r²SCAN+rVV10 run on Y6NiSb2 [P-62m] finished: density of states at the Fermi level = 0.57 per eV per atom
r²SCAN run on TaZn [Cmme] finished: density of states at the Fermi level = 0.36 per eV per atom
r²SCAN run on ScV4Al8 [I4/mmm] finished: density of states at the Fermi level = 0.24 per eV per atom
r²SCAN run on Ba5SrCa5 [P-6m2] finished: density of states at the Fermi level = 0.74 per eV per atom
r²SCAN run on SrScAu2 [Fm-3m] finished: density of states at the Fermi level = 0.81 per eV per atom
r²SCAN run on V5Co [Cmmm] finished: density of states at the Fermi level = 0.90 per eV per atom
r²SCAN run on CeNiRuGe2 [P4/nmm] finished: density of states at the Fermi level = 0.62 per eV per atom
r²SCAN run on LaPd9Bi2 [P4/mmm] finished: density of states at the Fermi level = 0.40 per eV per atom
r²SCAN run on Hf5Sb3 [Pnma] finished: density of states at the Fermi level = 0.63 per eV per atom
r²SCAN run on Ca5Ag4 [C2/m] finished: density of states at the Fermi level = 0.61 per eV per atom
r²SCAN run on V8AlGe2 [C2/m] finished: density of states at the Fermi level = 0.54 per eV per atom
r²SCAN+rVV10 run on La2RhAgBi4 [P-4m2] finished: density of states at the Fermi level = 0.61 per eV per atom
r²SCAN+rVV10 run on YAuSnTe3 [Cmcm] finished: density of states at the Fermi level = 0.022 per eV per atom
r²SCAN run on TiBiSb [Ima2] finished: density of states at the Fermi level = 0.27 per eV per atom
r²SCAN+rVV10 run on SrBiAs [Cmcm] finished: density of states at the Fermi level = 0.41 per eV per atom
r²SCAN+rVV10 run on Ba4SbBr3 [P2/c] finished: density of states at the Fermi level = 0.48 per eV per atom
r²SCAN run on ScCo3B [Pm-3m] finished: density of states at the Fermi level = 0.31 per eV per atom
r²SCAN run on ScRh3Ga2 [Cmmm] finished: density of states at the Fermi level = 0.31 per eV per atom
r²SCAN+rVV10 run on C15 KBi2 finished: density of states at the Fermi level = 0.38 per eV per atom
r²SCAN run on Ni4Cu9Al11 [Cmmm] finished: density of states at the Fermi level = 0.22 per eV per atom
r²SCAN run on LaRh [Pnma] finished: density of states at the Fermi level = 0.34 per eV per atom
r²SCAN run on Li5URh6 [Cmmm] finished: density of states at the Fermi level = 0.47 per eV per atom
r²SCAN run on Y2Pd5Au5 [C2/m] finished: density of states at the Fermi level = 0.28 per eV per atom
r²SCAN+rVV10 run on Y6Sb2As3Te [C2/m] finished: density of states at the Fermi level = 0.18 per eV per atom
r²SCAN run on YPdPtSi2 [P4/nmm] finished: density of states at the Fermi level = 0.42 per eV per atom
r²SCAN run on Au5Si [P1] finished: density of states at the Fermi level = 0.23 per eV per atom
r²SCAN run on barium iridium trioxide [P63/mmc] finished: density of states at the Fermi level = 0.47 per eV per atom
r²SCAN run on PrAl2Si2 [P-3m1] finished: density of states at the Fermi level = 0.34 per eV per atom
r²SCAN+U run on Ba2FeTiO6 [P3m1] finished: density of states at the Fermi level = 0.17 per eV per atom
r²SCAN+U run on NiIrO4 [Cmmm] finished: density of states at the Fermi level = 0.26 per eV per atom
r²SCAN run on Pd6SnB2 [C2/m] finished: density of states at the Fermi level = 0.31 per eV per atom
r²SCAN run on BaNiZrS3 [Cmcm] finished: density of states at the Fermi level = 0.13 per eV per atom